Relaxed structures from a DFT study of C on As's site at the Al core of the 30° Shockley partial in AlAs (F-43m)

They can include metastable forms and reference structures, such as a clean host or a free molecule. Learned potentials proposed many of the starting structures, and made any amorphous part.

The defect in the dipole's cell (Al288As287C, charge +1), relaxed in r2SCAN:
576
Lattice="21.4726 -19.6914 0.9582 20.3661 19.6914 -0.876 0 0 16.0645" pbc="T T T"
As 12.512 9.422 -0.376
Al 14.848 10.234 -0.256
Al 28.779 10.221 -0.314
As 17.219 6.146 -0.204
As 24.195 6.133 -0.17
Al 26.507 6.948 -0.222
Al 19.545 6.954 -0.171
As 19.515 9.412 -0.189
As 26.47 9.403 -0.235
Al 21.837 10.224 -0.184
As 14.873 12.703 -0.236
As 21.835 12.684 -0.152
Al 17.208 13.515 -0.161
Al 24.151 13.497 -0.181
As 21.959 2.858 -0.085
Al 17.291 3.69 -0.135
Al 24.269 3.678 -0.109
As 17.266 15.979 -0.075
As 24.169 15.957 -0.107
Al 15.241 0.418 0.041
Al 22.084 0.404 0.045
Al 31.319 3.685 -0.039
Al 19.603 16.809 -0.05
As 12.995 -0.46 0.127
Al 26.927 -2.857 0.239
Al 13.018 -2.924 0.28
As 29.341 -6.946 0.387
As 31.679 -3.59 0.37
Al 10.747 -6.311 0.462
Al 31.666 -6.086 0.479
As 10.78 -3.898 0.468
As 8.407 -7.026 0.59
Al 6.103 -2.906 0.706
Al 34.01 -2.803 0.785
As 6.145 -0.431 0.846
Al 3.905 0.443 0.951
As 41.257 -0.418 1.061
As 34.206 -0.31 1.12
Al 38.96 0.425 1.118
As 4.228 2.886 1.201
Al 6.591 3.685 1.269
As 6.65 6.147 1.372
Al 34.183 3.671 1.473
As 34.546 6.13 1.496
Al 32.265 1.107 1.551
C 32.277 3.04 1.606
Al 8.997 6.934 1.554
Al 11.345 10.264 1.61
As 11.44 2.82 1.665
As 13.707 6.141 1.71
Al 29.984 6.994 1.657
As 29.948 9.44 1.678
As 9.595 -0.616 1.754
Al 13.765 3.681 1.786
Al 27.726 3.688 1.829
As 20.711 6.136 1.845
As 27.678 6.148 1.774
Al 23.028 6.95 1.835
Al 16.039 6.958 1.791
As 16.021 9.42 1.764
As 22.995 9.406 1.821
Al 18.351 10.231 1.817
Al 25.311 10.218 1.781
As 18.364 12.693 1.847
As 25.301 12.674 1.81
As 18.465 2.865 1.896
As 25.429 2.861 1.906
Al 20.784 3.68 1.909
Al 20.689 13.51 1.867
As 20.737 15.971 1.949
Al 23.058 16.803 1.929
Al 25.583 0.411 2.033
As 16.311 -0.413 2.104
As 23.278 -0.419 2.057
As 30.313 -0.29 2.053
Al 11.786 0.404 2.054
Al 18.615 0.412 2.06
As 18.741 -16.808 2.195
Al 21.063 -15.98 2.161
As 21.139 -13.521 2.241
As 21.088 -3.692 2.185
Al 16.442 -2.87 2.211
Al 23.405 -2.874 2.192
Al 16.488 -12.727 2.295
Al 23.465 -12.701 2.252
As 16.515 -10.262 2.326
As 23.496 -10.237 2.281
Al 18.831 -9.434 2.282
Al 25.825 -9.417 2.327
As 18.821 -6.972 2.267
As 25.833 -6.947 2.301
Al 14.184 -6.166 2.348
Al 21.138 -6.151 2.252
As 14.143 -3.706 2.307
As 28.156 -3.633 2.284
Al 30.494 -2.778 2.332
Al 28.164 -6.115 2.371
Al 9.565 -3.018 2.394
As 30.494 -10.277 2.47
Al 11.898 -9.45 2.46
As 11.883 -7.003 2.494
As 32.836 -6.942 2.516
Al 7.245 -6.214 2.609
Al 35.174 -6.141 2.71
As 7.255 -3.761 2.664
Al 7.496 0.413 2.733
As 35.214 -3.66 2.783
Al 37.576 -2.875 2.891
As 2.832 -0.423 2.968
Al 0.541 0.423 3.022
As 37.741 -0.41 3.091
Al 35.468 0.485 3.141
As 7.815 2.824 3.263
Al 31.308 3.667 3.267
As 35.578 2.927 3.374
Al 33.43 6.99 3.507
Al 10.187 3.59 3.606
As 10.18 6.076 3.591
As 31.149 6.121 3.609
As 12.512 9.419 3.641
Al 12.511 6.94 3.695
Al 28.787 10.236 3.695
As 14.947 2.859 3.834
As 28.973 2.924 3.796
As 17.214 6.137 3.814
As 24.197 6.138 3.842
Al 19.541 6.951 3.847
Al 26.507 6.96 3.777
As 19.516 9.411 3.827
As 26.475 9.415 3.779
Al 14.844 10.243 3.757
Al 21.839 10.226 3.833
As 14.86 12.717 3.774
Al 24.166 13.507 3.835
As 21.957 2.86 3.928
Al 17.281 3.678 3.886
Al 24.263 3.683 3.903
As 21.847 12.689 3.864
Al 17.2 13.516 3.853
As 17.248 15.98 3.938
As 24.217 15.973 3.908
Al 22.102 0.407 4.046
Al 29.014 0.493 3.991
Al 19.584 16.807 3.965
As 19.804 -0.417 4.06
As 26.747 -0.41 4.069
Al 15.087 0.41 4.079
As 22.209 -16.809 4.162
Al 17.552 -15.974 4.189
Al 24.543 -15.982 4.174
As 17.612 -3.697 4.214
As 24.595 -3.686 4.22
Al 19.919 -2.873 4.183
As 12.749 -0.428 4.19
As 17.654 -13.52 4.29
As 24.621 -13.523 4.262
Al 19.974 -12.702 4.253
Al 26.955 -12.71 4.328
As 19.998 -10.241 4.286
As 26.992 -10.243 4.347
Al 15.373 -9.435 4.344
Al 22.32 -9.423 4.285
As 15.356 -6.98 4.338
As 22.313 -6.962 4.267
Al 17.663 -6.154 4.276
Al 24.638 -6.148 4.294
Al 12.959 -2.883 4.3
Al 26.919 -2.864 4.257
As 13.069 -10.261 4.434
As 29.34 -6.949 4.404
As 31.694 -3.605 4.408
Al 29.326 -9.43 4.453
Al 10.692 -6.15 4.486
Al 31.669 -6.101 4.497
As 10.647 -3.659 4.498
As 8.399 -7.002 4.605
Al 6.175 -2.904 4.718
Al 34.054 -2.88 4.815
As 6.43 -0.436 4.813
Al 4.088 0.411 4.938
As 34.312 -0.42 5.143
As 41.181 -0.418 5.074
Al 38.886 0.428 5.132
As 4.258 2.869 5.207
Al 6.608 3.674 5.269
As 6.658 6.139 5.376
As 32.238 3.05 5.54
Al 34.574 3.757 5.468
As 34.58 6.203 5.516
Al 9.001 6.932 5.564
Al 29.981 6.949 5.632
Al 11.344 10.26 5.627
Al 32.256 0.679 5.652
As 11.397 2.79 5.707
As 13.695 6.122 5.731
As 29.954 9.406 5.669
Al 13.743 3.655 5.813
Al 27.753 3.705 5.802
As 27.67 6.152 5.779
Al 16.031 6.949 5.806
As 16.016 9.415 5.774
As 22.995 9.403 5.838
Al 18.349 10.227 5.831
Al 25.31 10.211 5.798
As 25.296 12.666 5.832
As 18.471 2.864 5.911
As 25.449 2.867 5.903
Al 20.788 3.678 5.926
As 20.714 6.135 5.861
Al 23.032 6.947 5.851
As 18.363 12.69 5.857
Al 20.689 13.509 5.877
Al 23.062 16.808 5.929
Al 18.629 0.41 6.043
Al 25.546 0.415 6.049
As 20.74 15.972 5.952
As 16.331 -0.42 6.057
As 23.252 -0.42 6.073
As 30.172 -0.411 6.056
As 18.699 -16.805 6.19
Al 21.035 -15.983 6.168
As 21.085 -3.69 6.205
Al 16.442 -2.877 6.209
Al 23.401 -2.874 6.209
As 21.126 -13.524 6.254
Al 16.523 -12.686 6.317
Al 23.452 -12.702 6.267
As 16.53 -10.232 6.349
As 23.486 -10.242 6.296
Al 18.844 -9.42 6.301
Al 25.815 -9.43 6.345
As 18.823 -6.962 6.289
As 25.815 -6.965 6.318
Al 14.187 -6.175 6.346
Al 21.14 -6.148 6.27
As 14.144 -3.716 6.283
As 28.114 -3.68 6.304
Al 11.659 0.389 6.273
Al 11.897 -9.463 6.438
As 11.885 -7.016 6.438
Al 28.144 -6.149 6.392
Al 30.447 -2.863 6.368
As 30.494 -10.28 6.483
As 32.835 -6.949 6.537
Al 7.241 -6.227 6.638
Al 9.538 -3.015 6.632
Al 35.175 -6.154 6.743
As 7.234 -3.778 6.72
As 35.218 -3.683 6.839
Al 37.575 -2.882 6.918
As 2.853 -0.415 6.909
Al 0.552 0.422 6.984
Al 7.365 0.436 6.956
As 37.727 -0.418 7.133
As 9.54 -0.608 7.255
Al 35.44 0.452 7.254
As 7.775 2.857 7.301
As 35.647 2.898 7.466
Al 33.434 7.01 7.548
Al 10.163 3.608 7.636
Al 31.103 3.783 7.649
As 10.171 6.087 7.61
As 31.118 6.218 7.657
Al 12.506 6.941 7.712
As 12.511 9.418 7.658
Al 28.788 10.202 7.7
As 14.973 2.861 7.848
As 28.851 2.888 7.839
As 17.22 6.146 7.829
Al 26.51 6.945 7.804
As 19.515 9.412 7.843
As 26.474 9.398 7.795
Al 14.848 10.233 7.774
As 14.872 12.7 7.793
As 21.967 2.858 7.944
Al 17.294 3.69 7.9
Al 24.281 3.676 7.918
As 24.199 6.13 7.859
Al 19.547 6.953 7.863
Al 21.838 10.223 7.85
As 21.834 12.683 7.881
Al 17.208 13.511 7.869
Al 24.151 13.495 7.852
As 24.168 15.955 7.926
Al 28.966 0.447 8.025
As 17.268 15.973 7.952
Al 19.604 16.807 7.978
As 19.772 -0.413 8.084
As 26.695 -0.423 8.069
Al 15.243 0.417 8.075
Al 22.082 0.403 8.07
As 22.205 -16.81 8.16
Al 17.597 -15.98 8.239
Al 24.544 -15.987 8.174
As 17.595 -3.687 8.232
As 24.58 -3.696 8.237
Al 19.906 -2.869 8.2
As 12.997 -0.461 8.159
As 17.663 -13.521 8.311
As 24.62 -13.528 8.268
Al 19.979 -12.702 8.275
Al 26.958 -12.724 8.338
As 20.001 -10.243 8.304
Al 22.321 -9.427 8.304
As 22.309 -6.968 8.285
Al 24.631 -6.156 8.312
Al 17.654 -6.146 8.295
Al 13.018 -2.926 8.311
Al 26.899 -2.873 8.279
As 26.99 -10.256 8.361
Al 15.366 -9.42 8.365
As 15.341 -6.964 8.359
As 29.336 -6.961 8.423
As 31.69 -3.616 8.432
As 13.052 -10.229 8.452
Al 29.324 -9.44 8.47
Al 10.748 -6.315 8.492
Al 31.665 -6.105 8.517
As 10.781 -3.902 8.5
As 8.411 -7.041 8.614
Al 6.103 -2.908 8.74
Al 34.043 -2.82 8.848
As 6.144 -0.433 8.877
Al 3.903 0.441 8.98
As 41.253 -0.419 9.076
Al 38.952 0.418 9.133
As 34.175 -0.365 9.206
As 4.221 2.885 9.232
Al 6.586 3.683 9.301
As 6.647 6.144 9.404
Al 34.533 3.762 9.508
As 34.585 6.206 9.539
Al 8.995 6.93 9.587
Al 11.343 10.259 9.645
As 11.44 2.818 9.697
As 32.224 3.035 9.663
As 13.707 6.14 9.743
Al 29.964 6.996 9.697
As 29.948 9.44 9.706
As 9.595 -0.617 9.787
Al 13.766 3.68 9.819
As 27.671 6.143 9.81
Al 16.04 6.958 9.823
As 16.02 9.42 9.796
Al 18.351 10.231 9.849
Al 25.317 10.212 9.815
As 25.303 12.669 9.842
As 18.476 2.866 9.93
As 25.433 2.858 9.942
Al 20.799 3.677 9.946
Al 27.732 3.689 9.884
As 20.718 6.134 9.879
Al 23.037 6.944 9.87
As 23 9.402 9.854
As 18.362 12.693 9.88
Al 20.687 13.51 9.898
As 30.082 -0.433 10.01
As 20.734 15.972 9.98
Al 23.056 16.803 9.96
As 16.317 -0.411 10.137
As 23.255 -0.423 10.091
Al 11.786 0.402 10.087
Al 18.622 0.412 10.095
Al 25.554 0.404 10.078
As 18.742 -16.815 10.225
Al 21.062 -15.986 10.191
As 21.081 -3.691 10.217
Al 16.444 -2.869 10.244
Al 23.395 -2.877 10.226
As 21.135 -13.527 10.272
Al 16.527 -12.684 10.335
Al 23.459 -12.71 10.284
As 23.486 -10.249 10.314
Al 18.844 -9.419 10.316
As 18.823 -6.962 10.3
As 25.808 -6.975 10.333
Al 21.139 -6.148 10.285
As 14.145 -3.705 10.339
As 28.094 -3.697 10.319
As 16.531 -10.231 10.36
Al 25.814 -9.437 10.359
Al 14.185 -6.165 10.381
Al 28.134 -6.157 10.407
Al 9.565 -3.021 10.425
Al 30.412 -2.842 10.363
Al 32.205 0.694 10.352
As 30.492 -10.282 10.504
Al 11.9 -9.453 10.495
As 11.884 -7.005 10.526
As 32.837 -6.951 10.554
Al 7.251 -6.227 10.639
As 7.257 -3.771 10.695
Al 35.18 -6.159 10.751
As 35.236 -3.694 10.832
Al 7.494 0.412 10.765
Al 37.591 -2.882 10.926
As 2.829 -0.423 10.996
Al 0.538 0.422 11.046
As 37.802 -0.427 11.12
Al 35.508 0.392 11.202
As 7.813 2.823 11.295
As 35.65 2.864 11.47
Al 10.185 3.59 11.638
As 10.179 6.075 11.625
Al 33.438 6.997 11.576
As 31.115 6.241 11.702
Al 12.51 6.939 11.729
As 12.511 9.418 11.676
Al 28.794 10.223 11.74
Al 31.158 3.81 11.767
As 17.216 6.137 11.845
Al 26.516 6.954 11.828
As 26.48 9.409 11.815
Al 14.845 10.238 11.793
As 14.864 12.708 11.816
As 14.95 2.859 11.866
As 28.902 2.858 11.88
Al 17.284 3.678 11.917
As 24.205 6.133 11.881
Al 19.544 6.951 11.878
As 19.517 9.411 11.859
Al 21.841 10.226 11.864
As 21.847 12.689 11.895
Al 17.201 13.513 11.89
Al 24.166 13.507 11.866
As 24.215 15.973 11.939
As 21.975 2.861 11.97
Al 24.289 3.677 11.956
As 17.253 15.975 11.978
Al 19.585 16.807 12
As 19.81 -0.415 12.1
As 26.703 -0.424 12.111
Al 15.09 0.41 12.112
Al 22.11 0.406 12.094
Al 29.001 0.389 12.057
As 22.201 -16.809 12.198
Al 24.538 -15.985 12.208
As 17.614 -3.693 12.249
Al 19.92 -2.871 12.22
As 12.751 -0.428 12.223
Al 17.588 -15.988 12.253
As 17.664 -13.526 12.326
As 24.619 -13.525 12.295
Al 19.979 -12.704 12.29
As 19.999 -10.243 12.321
Al 22.319 -9.427 12.319
As 22.306 -6.967 12.301
Al 24.629 -6.157 12.328
Al 17.666 -6.149 12.311
As 24.575 -3.699 12.254
Al 12.96 -2.883 12.333
Al 26.893 -2.873 12.293
Al 26.954 -12.712 12.362
As 26.991 -10.245 12.38
Al 15.378 -9.425 12.382
As 15.358 -6.972 12.373
As 29.343 -6.951 12.436
As 31.704 -3.589 12.425
As 13.073 -10.253 12.471
Al 29.327 -9.43 12.487
Al 10.693 -6.152 12.518
Al 31.669 -6.082 12.525
As 10.647 -3.66 12.53
As 8.403 -7.012 12.64
Al 6.175 -2.907 12.748
Al 34.082 -2.848 12.842
As 6.426 -0.438 12.844
Al 4.083 0.411 12.969
Al 32.295 0.708 12.958
As 41.207 -0.42 13.11
As 34.426 -0.438 13.245
Al 38.918 0.425 13.167
As 4.257 2.869 13.24
Al 6.608 3.675 13.301
As 6.659 6.14 13.409
Al 34.557 3.749 13.518
As 34.591 6.201 13.564
Al 9.001 6.934 13.597
As 11.397 2.79 13.737
Al 29.979 6.969 13.749
As 29.952 9.422 13.739
Al 11.343 10.268 13.659
As 32.272 3.01 13.796
Al 13.743 3.655 13.844
As 13.696 6.122 13.763
As 27.675 6.143 13.831
Al 16.032 6.948 13.838
As 16.018 9.413 13.81
Al 25.311 10.212 13.831
As 18.472 2.865 13.943
Al 27.784 3.69 13.902
As 20.715 6.135 13.893
Al 23.033 6.947 13.884
As 22.996 9.404 13.869
Al 18.349 10.227 13.864
As 18.364 12.69 13.893
As 25.296 12.667 13.863
Al 20.69 13.51 13.91
As 25.47 2.864 13.974
Al 20.79 3.679 13.959
As 20.74 15.973 13.988
Al 23.062 16.808 13.963
As 16.332 -0.419 14.091
As 23.268 -0.417 14.126
As 30.303 -0.349 14.059
Al 18.63 0.411 14.08
Al 25.571 0.41 14.11
Al 21.038 -15.983 14.217
As 21.087 -3.687 14.242
Al 16.443 -2.876 14.244
Al 23.404 -2.872 14.248
As 18.709 -16.808 14.262
As 21.13 -13.523 14.292
Al 16.526 -12.684 14.35
Al 23.455 -12.7 14.302
As 23.488 -10.239 14.331
Al 18.846 -9.417 14.335
As 18.826 -6.959 14.323
As 25.82 -6.961 14.349
Al 21.142 -6.146 14.305
As 14.145 -3.714 14.317
As 28.124 -3.669 14.324
Al 11.658 0.389 14.304
As 16.534 -10.229 14.382
Al 25.817 -9.425 14.377
Al 14.188 -6.172 14.381
Al 28.149 -6.135 14.417
Al 30.443 -2.788 14.354
As 30.495 -10.277 14.517
Al 11.897 -9.458 14.478
As 11.885 -7.011 14.473
As 32.834 -6.939 14.567
Al 7.241 -6.227 14.67
Al 9.538 -3.014 14.663
Al 35.175 -6.15 14.78
As 7.233 -3.778 14.75
As 35.221 -3.68 14.875
As 2.856 -0.415 14.947
Al 37.577 -2.873 14.953
Al 0.556 0.423 15.026
Al 7.364 0.436 14.987
As 37.786 -0.416 15.179
Al 35.519 0.483 15.246
As 9.539 -0.607 15.285
As 7.776 2.858 15.332
As 35.593 2.918 15.554
As 10.172 6.089 15.642
Al 33.424 7.013 15.592
Al 10.164 3.609 15.668
As 31.145 6.145 15.734
Al 12.507 6.943 15.744
As 14.97 2.861 15.879
As 28.968 2.914 15.927
Al 29.083 0.474 16.036
As 19.773 -0.413 16.12
As 26.791 -0.404 16.119
As 22.214 -16.809 16.202
Al 24.55 -15.985 16.211
Al 19.907 -2.869 16.235
Al 17.552 -15.979 16.296
As 17.662 -13.522 16.345
As 24.624 -13.524 16.302
Al 19.977 -12.701 16.309
As 20.003 -10.241 16.338
Al 22.324 -9.422 16.337
As 22.318 -6.961 16.318
Al 17.654 -6.147 16.328
Al 24.642 -6.143 16.344
As 17.596 -3.688 16.266
As 24.603 -3.683 16.271
Al 26.961 -12.718 16.371
As 26.995 -10.248 16.394
Al 15.366 -9.423 16.398
As 15.342 -6.966 16.393
As 13.052 -10.227 16.487
Al 29.327 -9.429 16.502
